Simulation summary

When In1 Na1 Nb1 Rh1 [F-43m] is calculated with r2SCAN, the bulk modulus B is 131 GPa.